## Pd6Sn2Ge (P-6)
r²SCAN results
remark: the crystal is unstable
energy released in the reaction with solid sulfur: 0.54 eV per S atom

## Co2SbTe (P-6m2)
r²SCAN results
remark: the crystal is unstable
energy released in the reaction with solid sulfur: 1.48 eV per S atom

## RhAs3 (Im-3)
r²SCAN results
energy released in the reaction with solid sulfur: 0.31 eV per S atom
weight gain in the first step of sulfur uptake: 29.4 %

## nickel ditelluride (NiTe2) (Fd-3m)
r²SCAN+rVV10 results
remark: the crystal is unstable
energy released in the reaction with solid sulfur: 0.39 eV per S atom

## Pd6SnGeSb (P-6)
r²SCAN results
energy released in the reaction with solid sulfur: 0.43 eV per S atom
weight gain in the first step of sulfur uptake: 13.5 %

## B20 CoSi (P213)
r²SCAN results
energy released in the reaction with solid sulfur: 0.78 eV per S atom
weight gain in the first step of sulfur uptake: 110.5 %